Si vacancy near the interface of a SiO2 layer on 4H-SiC(1-100), on the 4H-SiC side, 3.8 Å from interface 2, site with 4 C nearest neighbors; TASK (remark: one site in one model; the defect moves or rebonds away from this site; the same calculation in HSE06 missed its lab check); (+2/+1) charge transition level above the VBM of 4H-SiC 0.96 eV; (+1/0) charge transition level above the VBM of 4H-SiC 1.72 eV; (0/-2) charge transition level above the VBM of 4H-SiC 1.59 eV